Simulation summary

wurtzite GaN, K substitutional on Ga, charge 0, spin 1, about Cs symmetry, nucleus: K with 5 N at 2.35 to 3.05 Å, part of the defect, 2.35 Å from the atom with the most spin by DD-PBE0 on HSE06 geometries (remark: the isotropic part lacks core polarization) -> isotropic ³⁹K hyperfine coupling a 11.3 MHz, b for ³⁹K (A∥ = a + 2b) 2.73 MHz